Simulation summary

We ran transition-state theory on optB88-vdW//r²SCAN+rVV10 on the reaction O-H* + Si(nPr)Cl3 → O-Si(nPr)Cl2* + HCl (Si(nPr)Cl3 = trichloro(propyl)silane) on amorphous SiO2 surface with an OH density of 4.1 nm⁻² (at a gas pressure of 10 Pa, in a 1.45 nm² simulation cell) (remark: r2SCAN+rVV10 missed its lab check on sticking probabilities; one patch of a glass that a learned potential made; the slab has a lower form) and found that its common logarithm of the net per-site reaction rate in s⁻¹ at 150 °C, competition from other reactions ignored is -7.6, its common logarithm of the net per-site reaction rate in s⁻¹ at 250 °C, competition from other reactions ignored is -6.6, its common logarithm of the net per-site reaction rate in s⁻¹ at 350 °C, competition from other reactions ignored is -5.9 and its common logarithm of the net per-site reaction rate in s⁻¹ at 450 °C, competition from other reactions ignored is -5.3. We ran transition-state theory on r²SCAN+rVV10 on the reaction Hf(OtBu)4 → C16H35HfO4* + H* (by C-H scission; Hf(OtBu)4 = tetrakis(tert-butoxo)hafnium) at a full inhibitor layer of acetic acid (bound by AcOH → C2H3O2* + ½ H2; 7.4 per nm²) on W (110), bare (at a gas pressure of 10 Pa, in a 1.48 nm² simulation cell) (remark: not checked against measurements; from a constrained structure, not a true saddle; the final products' energy is unknown; the inhibitors move aside, over an unknown barrier; with estimated vibrations) and found that its common logarithm of the net per-site reaction rate in s⁻¹ at 150 °C, competition from other reactions ignored is -59.0, its common logarithm of the net per-site reaction rate in s⁻¹ at 250 °C, competition from other reactions ignored is -49.2 and its common logarithm of the net per-site reaction rate in s⁻¹ at 350 °C, competition from other reactions ignored is -42.4. When the reaction [C3H4F3S]* + MoCl5 → Cl* + [C3H4F3S]MoCl4 at a full inhibitor layer of CF3C2H4SH (bound by CF3C2H4SH + OH* → C3H4SF3* + H2O; 2.7 per nm²) on amorphous Al2O3 with 7.2 OH per nm² (1.11 nm² cell, gas at 10 Pa) is calculated with transition-state theory on optB88-vdW//r²SCAN+rVV10 (remark: not checked against measurements; no saddle was found; one patch of a glass that a learned potential made; the products lie above the transition state; the slab has a lower form; with estimated vibrations), the common logarithm of the net per-site reaction rate in s⁻¹ at 250 °C, competition from other reactions ignored is 4.1, the common logarithm of the net per-site reaction rate in s⁻¹ at 400 °C, competition from other reactions ignored is 4.1 and the common logarithm of the net per-site reaction rate in s⁻¹ at 550 °C, competition from other reactions ignored is 4.0. We ran transition-state theory on optB88-vdW//r²SCAN+rVV10 on the reaction [CH3O3S]* + HfCl4 → Cl* + [CH3O3S]HfCl3* at a full inhibitor layer of methanesulfonic acid (bound by MeSO3H → CH3SO3* + ½ H2; 5.7 per nm²) on Ru (0001), bare (at a gas pressure of 10 Pa, in a 1.57 nm² simulation cell) (remark: not checked against measurements; from a constrained structure, not a true saddle; the product can fall back, so it assumes a further step that takes 1 s; the top may be a constrained point on the way into the layer; with estimated vibrations) and found that its common logarithm of the net per-site reaction rate in s⁻¹ at 150 °C, competition from other reactions ignored is -5.8, its common logarithm of the net per-site reaction rate in s⁻¹ at 250 °C, competition from other reactions ignored is -4.6 and its common logarithm of the net per-site reaction rate in s⁻¹ at 350 °C, competition from other reactions ignored is -4.6. We ran transition-state theory on optB88-vdW//r²SCAN+rVV10 on the reaction O-[C3H9Si]* + MoO2Cl2 → O-MoOCl2(O[C3H9Si])* at a full inhibitor layer of (dimethylamino)trimethylsilane (bound by SiMe3(NMe2) + H* → SiC3H9* + C2H7N; 2.5 per nm²) on amorphous HfO2 with 6.7 OH per nm² (1.19 nm² cell, gas at 10 Pa) (remark: not checked against measurements; an unconfirmed saddle; one patch of a glass that a learned potential made; the product can fall back, so it assumes a further step that takes 1 s; with estimated vibrations) and found that its common logarithm of the net per-site reaction rate in s⁻¹ at 250 °C, competition from other reactions ignored is -4.7, its common logarithm of the net per-site reaction rate in s⁻¹ at 400 °C, competition from other reactions ignored is -6.6 and its common logarithm of the net per-site reaction rate in s⁻¹ at 550 °C, competition from other reactions ignored is -7.9. When the reaction C5H7O2* + H2O → Hacac + OH* at a full inhibitor layer of acetylacetone (enol) (bound by Hacac + OH* → C5H7O2* + H2O; 3.1 per nm²) on amorphous Ta2O5 surface with an OH density of 4.7 nm⁻² (at a gas pressure of 10 Pa, in a 1.27 nm² simulation cell) is calculated with transition-state theory on rev-vdW-DF2//r²SCAN+rVV10 (remark: r2SCAN+rVV10 missed its lab check on layers' densities and losses; one patch of a glass that a learned potential made; the loss may only thin the layer; the slab has a lower form; the top comes before the co-reactant splits; with estimated vibrations), the common logarithm of the net per-site reaction rate in s⁻¹ at 150 °C, competition from other reactions ignored is -1.6, the common logarithm of the net per-site reaction rate in s⁻¹ at 250 °C, competition from other reactions ignored is 0.1, the common logarithm of the net per-site reaction rate in s⁻¹ at 350 °C, competition from other reactions ignored is 0.9 and the common logarithm of the net per-site reaction rate in s⁻¹ at 450 °C, competition from other reactions ignored is 1.1. We ran transition-state theory on rev-vdW-DF2//r²SCAN+rVV10 on the reaction Si-H* + Si2H6 → Si-SiH2(SiH3)* + H2 on dimerized (100) face of Si0.5Ge0.5 (2×1 reconstruction, every dimer atom singly H-terminated) (at a gas pressure of 10 Pa, in a 1.22 nm² simulation cell) (remark: this method missed its lab check on sticking probabilities; one random arrangement of the alloy; other bonds change too; with estimated vibrations) and found that its common logarithm of the net per-site reaction rate in s⁻¹ at 150 °C, competition from other reactions ignored is -19.0, its common logarithm of the net per-site reaction rate in s⁻¹ at 250 °C, competition from other reactions ignored is -15.2, its common logarithm of the net per-site reaction rate in s⁻¹ at 350 °C, competition from other reactions ignored is -12.5 and its common logarithm of the net per-site reaction rate in s⁻¹ at 450 °C, competition from other reactions ignored is -10.6. We ran transition-state theory on rev-vdW-DF2//r²SCAN+rVV10 on the reaction [C2H5O]* + Ru(EtCp)2 → EtCp* + [C2H5O]Ru(EtCp) (Ru(EtCp)2 = bis(ethylcyclopentadienyl)ruthenium) at a full inhibitor layer of ethanol (bound by EtOH → C2H5O* + ½ H2; 5.9 per nm²) on Mo (110), bare (at a gas pressure of 10 Pa, in a 1.54 nm² simulation cell) (remark: not checked against measurements; a structure isn't fully relaxed; an inhibitor lifts off the surface, over an unknown barrier; from a constrained structure, not a true saddle; the final products' energy is unknown; with estimated vibrations) and found that its common logarithm of the net per-site reaction rate in s⁻¹ at 150 °C, competition from other reactions ignored is -59.4, its common logarithm of the net per-site reaction rate in s⁻¹ at 250 °C, competition from other reactions ignored is -48.3 and its common logarithm of the net per-site reaction rate in s⁻¹ at 350 °C, competition from other reactions ignored is -40.8. We ran transition-state theory on HSE06-D3(BJ)//r²SCAN+rVV10 on the reaction [C3H6Cl2Si]H* + RuO4 → [C3H6Cl2Si]ORuO2(OH)* at a full inhibitor layer of trichloro(propyl)silane (bound by Si(nPr)Cl3 + H* → SiC3H7Cl2* + HCl; 2.6 per nm²) on amorphous Si3N4 with surface densities of 4.3 NH2 and 4.3 NH per nm² (at a gas pressure of 10 Pa, in a 1.16 nm² simulation cell) (remark: not checked against measurements; its edge-sharing tetrahedra may be unusually reactive; its electronic state is in doubt; one patch of a glass that a learned potential made; the slab has a lower form; with estimated vibrations) and found that its common logarithm of the net per-site reaction rate in s⁻¹ at 150 °C, competition from other reactions ignored is -6.7, its common logarithm of the net per-site reaction rate in s⁻¹ at 250 °C, competition from other reactions ignored is -5.3 and its common logarithm of the net per-site reaction rate in s⁻¹ at 350 °C, competition from other reactions ignored is -4.3. We ran transition-state theory on r²SCAN+rVV10 on the reaction Mo(MeCp)(CO)2(NO) → Mo(MeCp)(CO)(NO)* + CO* (Mo(MeCp)(CO)2(NO) = dicarbonyl(methylcyclopentadienyl)(nitrosyl)molybdenum) on bare Pt(111) (1.07 nm² cell, gas at 10 Pa) (remark: this method missed its lab check on sticking probabilities; a lower path may exist; its electronic state is in doubt; with estimated vibrations) and found that its common logarithm of the net per-site reaction rate in s⁻¹ at 150 °C, competition from other reactions ignored is 4.2, its common logarithm of the net per-site reaction rate in s⁻¹ at 250 °C, competition from other reactions ignored is 4.2, its common logarithm of the net per-site reaction rate in s⁻¹ at 350 °C, competition from other reactions ignored is 4.1 and its common logarithm of the net per-site reaction rate in s⁻¹ at 450 °C, competition from other reactions ignored is 4.1. When the reaction [C4H9S]* + MoOF4 → F* + [C4H9S]MoOF3* at a full inhibitor layer of butanethiol (bound by BuSH → C4H9S* + ½ H2; 5.6 per nm²) on TiN(100) (clean surface) (at a gas pressure of 10 Pa, in a 1.78 nm² simulation cell) is calculated with transition-state theory on optB88-vdW//r²SCAN+rVV10 (remark: not checked against measurements; from a constrained structure, not a true saddle; in the adsorbed product the ligand only bridges to the surface; its electronic state is in doubt; other bonds change too; the adsorbed precursor is ionized, so this holds only at about one per cell; the product can fall back, so it assumes a further step that takes 1 s; the reference layer relaxed to a lower form; the top may be a constrained point on the way into the layer; with estimated vibrations), the common logarithm of the net per-site reaction rate in s⁻¹ at 250 °C, competition from other reactions ignored is -7.1, the common logarithm of the net per-site reaction rate in s⁻¹ at 400 °C, competition from other reactions ignored is -7.2 and the common logarithm of the net per-site reaction rate in s⁻¹ at 550 °C, competition from other reactions ignored is -8.4. When the reaction Ru(tmm)(CO)3 → Ru(tmm)(CO)2* + CO (Ru(tmm)(CO)3 = tricarbonyl(trimethylenemethane)ruthenium) at a full inhibitor layer of pyridine (bound by pyridine + H* → C5H6N*; 1.4 per nm²), less one molecule per cell, on amorphous TiO2 with 4.1 OH per nm² (1.46 nm² cell, gas at 10 Pa) is calculated with transition-state theory on optB88-vdW//r²SCAN+rVV10 (remark: not checked against measurements; an unconfirmed saddle; one patch of a glass that a learned potential made; with estimated vibrations), the common logarithm of the net per-site reaction rate in s⁻¹ at 150 °C, competition from other reactions ignored is -12.2, the common logarithm of the net per-site reaction rate in s⁻¹ at 250 °C, competition from other reactions ignored is -10.1 and the common logarithm of the net per-site reaction rate in s⁻¹ at 350 °C, competition from other reactions ignored is -8.6. When the reaction O-H* + HfCp2Me2 → O-Hf(C5H5)2Me* + CH4 (HfCp2Me2 = bis(cyclopentadienyl)dimethylhafnium) on W native oxide, modeled as a-WO3 with 4.1 OH/nm² (at a gas pressure of 10 Pa, in a 1.46 nm² simulation cell) is calculated with transition-state theory on r²SCAN+rVV10 (remark: this method missed its lab check on sticking probabilities; a lower path may exist; one patch of a glass that a learned potential made), the common logarithm of the net per-site reaction rate in s⁻¹ at 150 °C, competition from other reactions ignored is 4.1, the common logarithm of the net per-site reaction rate in s⁻¹ at 250 °C, competition from other reactions ignored is 4.1, the common logarithm of the net per-site reaction rate in s⁻¹ at 350 °C, competition from other reactions ignored is 3.9 and the common logarithm of the net per-site reaction rate in s⁻¹ at 450 °C, competition from other reactions ignored is 3.4. When the reaction Ru(dmbd)(CO)3 → RuC9H10O3* (in which its C bonds to the surface's O; Ru(dmbd)(CO)3 = tricarbonyl(2,3-dimethylbutadiene)ruthenium) on hydroxylated monoclinic ZrO2(-111), with 4.5 bridging OH per nm² (1.33 nm² cell, gas at 10 Pa) is calculated with transition-state theory on ωB97M-V//r²SCAN+rVV10 (remark: r2SCAN+rVV10 missed its lab check on sticking probabilities; the product can fall back, so it assumes a further step that takes 1 s; with estimated vibrations), the common logarithm of the net per-site reaction rate in s⁻¹ at 150 °C, competition from other reactions ignored is -8.1, the common logarithm of the net per-site reaction rate in s⁻¹ at 250 °C, competition from other reactions ignored is -9.7, the common logarithm of the net per-site reaction rate in s⁻¹ at 350 °C, competition from other reactions ignored is -10.8 and the common logarithm of the net per-site reaction rate in s⁻¹ at 450 °C, competition from other reactions ignored is -11.5. We ran transition-state theory on r²SCAN+rVV10 on the reaction Cl* + AsH3 → AsH2* + HCl on Si(100)-(2×1):Cl with one Cl per dimer atom (at a gas pressure of 10 Pa, in a 1.18 nm² simulation cell) (remark: this method missed its lab check on sticking probabilities) and found that its common logarithm of the net per-site reaction rate in s⁻¹ at 150 °C, competition from other reactions ignored is -11.1, its common logarithm of the net per-site reaction rate in s⁻¹ at 250 °C, competition from other reactions ignored is -8.8, its common logarithm of the net per-site reaction rate in s⁻¹ at 350 °C, competition from other reactions ignored is -7.2 and its common logarithm of the net per-site reaction rate in s⁻¹ at 450 °C, competition from other reactions ignored is -6.0. When the reaction MoOF4 → MoOF3* + F* on clean C54-TiSi2(001) surface (at a gas pressure of 10 Pa, in a 1.57 nm² simulation cell) is calculated with transition-state theory on r²SCAN+rVV10 (remark: this method missed its lab check on sticking probabilities; a lower, reacted state exists; an upper limit; no saddle was found; other bonds change too; the slab has a lower form), the common logarithm of the net per-site reaction rate in s⁻¹ at 150 °C, competition from other reactions ignored is 4.3, the common logarithm of the net per-site reaction rate in s⁻¹ at 250 °C, competition from other reactions ignored is 4.2, the common logarithm of the net per-site reaction rate in s⁻¹ at 350 °C, competition from other reactions ignored is 4.2 and the common logarithm of the net per-site reaction rate in s⁻¹ at 450 °C, competition from other reactions ignored is 4.2.